First-principles data

With r2SCAN with half a core hole, we obtain for an O atom (of a hydroxyl; neighbours Ga at 2.02 Å (which has 5 O), In at 2.28 Å (6 O), In at 2.33 Å (5 O); H at 0.983 Å; 0.98 Å from the defect) at interstitial H (charge +1; as a hydroxyl; nearest metals In at 2.5 Å, In at 2.7 Å, In at 2.7 Å, Ga at 2.7 Å and Ga at 2.8 Å) in am-InGaZnO4 (remark: such values missed their lab check; a learned potential made the glass) an O K-edge XANES onset shift (same atom, with defect minus without) of 1.97 eV and an O K-edge absorption centroid shift relative to the same atom without the defect of 1.47 eV.